Crystal & Space group & Case & Functional & Remark & Result \\
\hline
ScTaO$_4$ & P2$_1$, no. 4 & N replacing O (NO) (site 4 of 4), dopant: N, 12.5% & PBE0 & doubtful & theoretical widest gap near the Fermi level 3.081 eV \\
GaBN$_2$ & Amm2, no. 38 & - & rev-vdW-DF2 & - & volume 11.3 Å³ per atom \\